First-principles data

BaCu2Se2 (space group Pnma) | HSE06 with spin-orbit coupling where it matters, averaged at 300 K, over all directions | mean hole mass in HSE06: 0.56 mₑ
SbC2N2H5F6 (space group P2_1/c) | r2SCAN+rVV10 | formation energy: -1.27 eV/atom
Ge38Sb7PI8 (space group R3) | HSEsol | net magnetic moment: 0.00 μB/atom
La10Bi8O27 (space group P1) | r²SCAN | density: 7.10 g/cm³ | energy above competing phases: 3 meV/atom | cohesive energy: 5.65 eV/atom
Ba3SnO5 (space group I4/mcm) | HSE06 | computed least direct gap: 2.97 eV | computed band gap with spin-orbit coupling: 2.95 eV | density: 6.10 g/cm³ | energy above competing phases: 104 meV/atom
stannite copper zinc germanium sulfide (space group I-42m), nickel incorporated on the copper sublattice | r2SCAN, against HSE06's band edges | defect's donor level, below the conduction-band bottom: 0.97 eV | defect's deepest level, from the nearer band edge: 0.67 eV | dopant acceptor level above the valence-band top: 1.48 eV
La5B2N6(010) (space group C2/m) | r²SCAN | work function: 2.54 eV
RbPt4Si4 (space group I4/m) | r²SCAN | volume: 18.4 Å³/atom
HfNbSn (space group I4/mmm) | r²SCAN | bulk modulus: 135 GPa
Ga8SbAs7 (space group F-43m) | r²SCAN | computed band gap: 0.52 eV
Bi2Mg4O9 (space group P-3c1) | r2SCAN+rVV10 | density: 6.41 g/cm³ | energy above competing phases: -8 meV/atom | cohesive energy: 4.63 eV/atom
In2SnTe (space group R3m) | r2SCAN+rVV10 | net magnetic moment: 0.00 μB/atom
ScMn6GaSn5 (space group P-6m2) | r²SCAN | density: 7.28 g/cm³ | energy above competing phases: 9 meV/atom | cohesive energy: 3.45 eV/atom | states at Fermi level: 0.61 per eV per atom
Cd2SnSiAs4 (space group I-4), rhodium incorporated on the tin sublattice | r2SCAN+rVV10, against HSE06's band edges | defect's donor level, below the conduction-band bottom: 0.40 eV | defect's acceptor level, above the valence-band top: 0.82 eV | defect's deepest level, from the nearer band edge: 0.40 eV
hafnium silicon telluride (HfSiTe) (space group P4/nmm) | r2SCAN+rVV10 | exfoliation energy: 27.8 meV/Å² | exfoliation energy without the dispersion term: 6.9 meV/Å²
Ca2CdTe3 (space group Cc) | r2SCAN+rVV10 | density: 3.93 g/cm³ | energy above competing phases: 244 meV/atom | cohesive energy: 3.42 eV/atom